Simulation summary

Crystal, Symmetry, System, Method, Remark, Result
calcium-doped wurtzite ZnO (25% of cation sites), -, "(0001) layer biaxially strained by -2%, one quasi-random Zn36Ca12O48 structure, one polar domain", r²SCAN, not checked against measurements, "33 component of the piezoelectric stress tensor e 1.35 C m⁻²; 31 component of the piezoelectric stress tensor e -0.69 C m⁻²; 15 component of the piezoelectric stress tensor e -0.54 C m⁻²; clamped-film piezoelectric coefficient e31,f -1.52 C m⁻²"
rutile SnO2, "P42/mnm, no. 136", "V_{O}–Ga_{Sn} pair, charge +2, spin 1/2, about Cs symmetry, nucleus: Sn with 6 O at 2.02 to 2.20 Å, 2.2 Å from the atom with the most spin", HSE06, -, N↑ − N↓ in the atom's Voronoi cell -0.006 electrons; site-projected net spin of s character (PAW sphere) -0.003 electrons; site-projected net spin of p character (PAW sphere) -0.006 electrons; Nd↑ − Nd↓ in the atom's PAW sphere -0.003 electrons; f-orbital spin population in the atom's PAW sphere 0.001 electrons
gas-phase protolysis WHCp2(OH) + H2O → WCp2(OH)2 + H2, -, -, transition-state theory with Eckart tunneling on PBE0-D3(BJ)//ωB97X-D3(BJ), the same calculation in ωB97M-V missed its lab check on rates, "log10 k at 100 °C (high-pressure limit, k in cm³ molecule⁻¹ s⁻¹) -38.7; log10 k at 200 °C (high-pressure limit, k in cm³ molecule⁻¹ s⁻¹) -33.2; log10 k at 300 °C (high-pressure limit, k in cm³ molecule⁻¹ s⁻¹) -29.6; log10 k at 400 °C (high-pressure limit, k in cm³ molecule⁻¹ s⁻¹) -27.1"
clean (11-20)-oriented GaN surface, -, "reaction GeH4(g) → GeH3* + H* (dissociative adsorption; GeH3 goes to the Ga atom and H to the N atom) at two bonded surface atoms (bare Ga and bare N), computational cell spanning 1.14 nm^2", rev-vdW-DF2//r2SCAN+rVV10, r2SCAN+rVV10 missed its lab check on barriers, Ea (largest rise from a local minimum to a saddle point) 0.69 eV
"OH/H-terminated Si0.5Ge0.5(100) (OH on dimer Si, H on dimer Ge, on alternate sides of the row)", -, "etch step (*GeH)(*Si)2Si(OH) + H2O(g) → (*GeH)(*Si)Si(OH)2 + *SiH (H2O breaking the Si-Si back bond), initial-state d(Si–O) = 1.66 Å, d(Si–Si) = 2.35, 2.37 Å, d(Si–Ge) = 2.47 Å, 1.22 nm² surface cell", transition-state theory on HSE06-D3(BJ)//r2SCAN+rVV10, r2SCAN+rVV10 missed its lab check on barriers; one random arrangement of the alloy, "log10 r (r in s⁻¹ per free site) from the gas phase at 1 Torr, 25 °C -16.1; log10 r (r in s⁻¹ per free site) from the gas phase at 1 Torr, 250 °C -8.5; log10 r (r in s⁻¹ per free site) from the gas phase at 1 Torr, 600 °C -4.3; log10 of the first-order rate constant in s⁻¹ for reaction of the adsorbed reactant at 25 °C -15.4; log10 of the first-order rate constant in s⁻¹ for reaction of the adsorbed reactant at 250 °C -3.7; log10 of the first-order rate constant in s⁻¹ for reaction of the adsorbed reactant at 600 °C 2.4"
"SiO2(101) (α-cristobalite, single SiOH: 4.9 nm⁻²)", -, "surface O atom (bonded to Si, and to W of the adsorbate; 0.1 Å above the adsorbate-free surface's top heavy atom) beside the adsorbed product of the step O-WF5* + H2O2 → O-WF4(OOH)* + HF (earlier: WF6 binds at O-H and loses F as HF), surface coverage 0.61 nm⁻²", HSE06 ΔSCF on r2SCAN+rVV10 geometries, "its lab check passed, but had no case like this; the product may have lower forms", binding energy Eb of the oxygen 1s level with respect to the vacuum level of the surface without adsorbates (calibrated to one measured line) 538.25 eV; O 1s core-level shift with respect to the substrate line 0.30 eV
I loss from SiF2I2* to give SiF2I* and I* on the Si-terminated (10-11) facet of hexagonal-phase MoSi2, -, -, harmonic transition-state theory on RPBE//rev-vdW-DF2, -, log10 of the fraction of gas-phase collisions with the surface that lead to reaction at 300 °C -11.9
NbSi2, P6222, interstitial H next to a vacancy of Nb, RPBE + defect scattering theory, not checked against measurements, isotropic average of the dilute-limit defect resistivity per at.% 69.3 μΩ cm per at.%
"cleavage of the Si–O bond in Si(CH3)2(OH)-OSiH3, a molecular model of low-k organosilicate glass, by the H2F3⁻ ion in water", -, "3 additional explicit water molecules, 1 M etchant, associative mechanism", r2SCAN-D4/SMD//B3LYP-D4, this method missed its lab check, "free energy of activation ΔG_act (25 °C, max. rise from reactants or any prior minimum) 69.0 kJ/mol; log10 of the Eyring rate constant per bond (s⁻¹) at 25 °C and 1 M etchant 0.7"
zircon-type HfSiO4, -, "Mn_{Hf} center, charge 0, spin 3/2, about C2v symmetry, nucleus: O with 1 Si at 1.64 Å, 1 Mn at 1.91 Å and 1 Hf at 2.19 Å, 1.91 Å from the atom with the most spin, mean of 2 alike", HSE06, -, ¹⁷O principal hyperfine coupling constant (smallest in magnitude) -1.81 MHz; ¹⁷O HFC principal value Aii (second largest in magnitude) -5.39 MHz; largest-magnitude principal value of the ¹⁷O hyperfine tensor 13.9 MHz; A_iso^core(¹⁷O) -3.98 MHz
amorphous In-Zn oxide (In:Zn = 5:1), -, "In atom (with a share of the trapped electrons; neighbours O at 2.09, 2.12, 2.18 and 2.25 Å; nearest metal In at 2.94 Å; 1.93 Å from the defect) at an O vacancy with one H 2.8 Å away (charge -1; as H on metal; the missing O was bonded to 3 In; the metals nearest to the vacant site are In at 1.5 Å, In at 1.9 Å, In at 2.3 Å, In at 2.8 Å and In at 3.4 Å)", LAK ΔSCF on r2SCAN geometries, "not checked against measurements; a learned potential made the glass; metals trap two of the electrons, and in HSE06 such forms are almost never as stable as charge +1; without the cell's charged background, about 0.2 eV higher per unit of positive charge", ΔBE(In 3d) relative to the In mean in the defect-free film -0.26 eV
GaAs, "F-43m, no. 216", "Ni_Ga at the As core of the 30° Shockley partial dislocation, Burgers vector 1/6⟨112⟩, line along ⟨110⟩, glide plane (111), core structure: glide set, with its core atoms paired along the line, one defect per 16.0 Å of line", HSE06 on r2SCAN geometries, the same calculation in r2SCAN missed its lab check in Si, "Eb to the dislocation (q = 0, Eb > 0 attractive) 0.54 eV"
gaseous Mo(CH3O)I3, -, -, ωB97M-V//ωB97X-D3(BJ), "the singlet is spin-contaminated, so the true gap may be twice this", singlet–triplet splitting E(S) − E(T) 32.7 kJ/mol
VN, "P-6m2, no. 187", "vacancy-mediated migration of Ag, at a V lattice site with a paired V vacancy, rich limits bounded by the pure elements or by spontaneously forming vacancies, no competing compounds included", optB86b-vdW on r2SCAN geometries, the same calculation in r2SCAN missed its lab check; a structure wasn't relaxed in its final electronic state; diffusion in real samples may be far faster, V-rich activation energy for diffusion via equilibrium vacancies 7.03 eV; N-rich activation energy for diffusion via equilibrium vacancies 4.30 eV
ZnO, -, "Sb_{Zn} center, total spin moment of 0 μB in the +3 charge state and 1 μB in the +2 charge state, with a metastable structure in the +3 charge state", DD-r2SCAN, "one charge is never the lowest (negative U); from an extrapolated curve; such barriers missed their lab check, and real ones can be far lower", "classical electron-capture energy barrier from the crossing of the configuration-coordinate curves, initial charge +3 0.24 eV; Marcus barrier for electron capture in charge state +3 0.10 eV; ΔEb for h⁺ capture (Marcus), initial charge state +2 0.12 eV"
[Zr(C6H12NO3)(OH)(H2O)] in water, -, "distorted octahedral, singlet, ligand bound by 3 alcohol O and 1 amine N; ligand, in any protonation state: triethanolamine", ωB97M-V/SMD//B3LYP-D4 with no outer waters, -, IAO-derived charge on the zirconium atom 1.68 e; intrinsic atomic orbital charge on the triethanolamine ligand -1.36 e; net IAO charge on coordinated hydroxide -0.47 e; net IAO charge on the coordinated water molecule 0.15 e; most positive IAO partial charge among the hydrogen atoms 0.433 e
atomic N adsorbed on Ru(0001) precovered with 1.3 cod per nm², -, "1.59 nm² cell, cod: 1,5-cyclooctadiene", r2SCAN+rVV10//rev-vdW-DF2, the same calculation in rev-vdW-DF2 missed its lab check on clean surfaces, ΔEf [NH3(g)/H2(g) reference] -0.39 eV
the gas-phase protolysis Ti(CH3O)2Br2 + CH3OH → Ti(CH3O)3Br + HBr, -, -, ωB97M-V//ωB97X-D3(BJ), this method missed its lab check on transition metals' reaction enthalpies, H(products) − H(reactants) at 298 K 11.9 kJ/mol; Gibbs free energy of reaction at 100 °C and 1 bar 20.7 kJ/mol; Gibbs free energy of reaction at 200 °C and 1 bar 23.4 kJ/mol; Gibbs free energy of reaction at 300 °C and 1 bar 26.0 kJ/mol; Gibbs free energy of reaction at 400 °C and 1 bar 28.5 kJ/mol
amorphous oxide of Ga and Zn in the atomic ratio 5:1, -, "O atom (bonded to 2 Ga and 1 Zn; 3.59 Å from the defect) at interstitial H (charge +1; as a hydroxyl; nearest metals Ga at 2.3 Å, Ga at 2.5 Å, Zn at 2.6 Å, Ga at 2.6 Å and Zn at 3.1 Å)", HSE06 on r2SCAN geometries, such values missed their lab check; a learned potential made the glass, C_Q (e²qQ/h) of ¹⁷O 5.89 MHz
F-43m ZnTe host with sodium incorporated at 1.56% of the zinc lattice positions (2.8×10²⁰ cm⁻³), -, "ordered neutral dopants, r2SCAN+rVV10 lattice parameters of the pristine host, spin-orbit coupling neglected", TASK on r2SCAN geometries, not checked against measurements, undoped-host L-valley offset EL − Ec 0.262 eV; change with doping in the height of the L valley above the conduction band edge 0.001 eV
reaction TiI4(g) + 4 SiH3CH3(g) → TiSi2(s) + 2 SiI2(g) + 4 H2(g) + 4 CH4(g), -, -, CCSD(T) with measured sublimation enthalpies and rev-vdW-DF2's formation energy of the solid, -, ΔH_298K for the reaction 1.31 eV
SiC, P63mc, "As on Si's site at the Si core of the Frank partial of vacancy type, 4H polytype, Burgers vector 1/4[0001], line along ⟨11-20⟩, fault plane (0001), lowest core structure found, one defect per 12.3 Å of line", r²SCAN, this method missed its lab check in Si, "Eb to the dislocation (q = +1, Eb > 0 attractive) 1.03 eV"
hydroxylated alpha-phase Al2O3 (0001) with 15.3 × 10¹⁴ bridging OH groups per cm², -, "Al atom (in CH2Al; bonded to C, and to 3 O of the surface) of the adsorbed product of the step O-AlMe2* → O-Al(CH2)* + CH4 (earlier: AlMe3 monomer binds at O-H and loses Me as CH4), surface coverage 0.73 nm⁻²", PBEsol ΔSCF on r2SCAN+rVV10 geometries, not checked against measurements; the product may have lower forms, Al 2p3/2 binding energy shift relative to Al bonded to 3 C in gas-phase trimethylaluminum -2.73 eV
cuprite Cu2O, -, "Zn_{Cu}–Cl_{O} pair, global-minimum configuration found for each charge state", HSEsol, the supercell may bias an open shell's anisotropy; not checked against measurements, "biaxial strain coefficient of the defect formation energy ((001) plane, tensile positive), lowest value over all orientations, charge state +1, Fermi energy at the valence-band edge -64 meV/%; largest (most positive) strain derivative of the formation energy among defect orientations, (001) biaxial tension, charge state +1, Fermi level at the valence band maximum 10 meV/%; strain derivative of the defect formation energy for uniaxial stress along [110] (tensile strain positive), charge state +1, EF at the VBM, minimum over defect orientations -21 meV/%; formation energy change per unit tensile strain under [110] uniaxial stress, highest value over orientations, q = +1, EF at the valence band maximum 8 meV/%"
Mo, "Im-3m, no. 229", "substitutional Bi on the Mo site at the 1/2⟨111⟩ 71° mixed dislocation, slip vector 1/2⟨111⟩ on (110), line sense along ⟨111⟩, one defect per 8.1 Å of dislocation length", r2SCAN on PBEsol geometries, this method missed its lab check in other metals, dislocation binding energy Eb (Eb > 0 means attraction) 1.53 eV
monoclinic HfO2, P21/c, "Si on Hf's site next to Ti on Hf's site, charge +1, spin 1/2, about C1 symmetry, nucleus: O with 3 Hf at 2.04 to 2.14 Å, 4.8 Å from the atom with the most spin", PBEsol on HSE06 geometries, "a lower, rearranged state exists", isotropic hyperfine parameter a for ¹⁷O -4.28 MHz; anisotropic ¹⁷O hyperfine coupling constant b (A∥ = a + 2b) -6.48 MHz; ¹⁷O quadrupole coupling constant 0.40 MHz; N↑ − N↓ in the atom's Voronoi cell 0.041 electrons
Al4Sb3As, P-43m, "Se on Sb's site, an ordered alloy, with the pure elements as reservoirs", HSE06, not checked against measurements, ΔHf (EF = E_VBM + Eg/2) -0.71 eV; favoured charge state with the Fermi energy at the middle of the band gap 1 e; formation energy at the VBM for charge state +1 -1.42 eV
one Mn atom adsorbed on the Au(111) slab with an applied equibiaxial tensile strain of 3%, -, -, transition-state theory on PBEsol with r2SCAN+rVV10's prefactor, not checked against measurements, hopping rate per path in the easiest direction at 25 °C 1.4e+11 s⁻¹
Si, -, "Cu_{i}–Zn_{Si} pair, N↑ − N↓ equivalent to 2 μB at q = +1 and 1 μB at q = 0", HISS, the spin is unsure, ΔQ in the one-dimensional configuration coordinate diagram (+1/0) 1.66 amu^½ Å; largest atomic displacement between the +1 and 0 charge states 0.15 Å
a-In–Ga–Zn–O with cation ratio In:Ga:Zn = 1:3:6, -, "In atom (bonded to 6 O at 2.10 to 2.36 Å), pristine, quenched model 8", HSE06 on r2SCAN geometries, "such values missed their lab check, which had only other elements; a learned potential made the glass; the sign means little, as η is near 1", C_Q(¹¹⁵In) -200 MHz
acid-promoted Sc-O bond hydrolysis of Sc(OH)2(H2O)-OSi(OH)3 by H3O⁺ in aqueous solution (cluster model of Sc silicate), -, "explicit solvation by 3 extra waters, 1 molar etchant, hydrolytic mechanism", ωB97M-V/SMD//B3LYP-D4, "this method missed its lab check; the metal has fewer neighbors than in many solids, so may react far more easily than its film; the metal may hold too few waters; ωB97M-V's barriers on metals are below measured ones; forms with a further bridge, which can be much lower, were left out", electronic part (gas phase) of the Gibbs activation barrier at 25 °C 56.6 kJ/mol; continuum solvation contribution to the Gibbs energy of activation at 25 °C 3.4 kJ/mol; zero-point energy contribution to the Gibbs free energy of activation at 25 °C -5.0 kJ/mol; thermal correction to ΔH‡ at 25 °C (ZPE not included) -4.0 kJ/mol; entropic barrier −TΔS‡ at 25 °C 8.0 kJ/mol
gas-phase dissociation MgCp(NHtBu) → MgCp + NHtBu, -, -, PBE0-D3(BJ)//ωB97X-D3(BJ), not checked against measurements, BDE at 0 K 3.11 eV